Computed values

| Formula | Symmetry | Theory | Mean atomic volume [Å³ per atom] |
|---|---|---|---|
| NbRu3O8 | R-3 | PBE | 10.0 |
| CsW2O6 | Fd-3m | PET-MAD-S 1.6 (machine-learned potential) | 15.3 |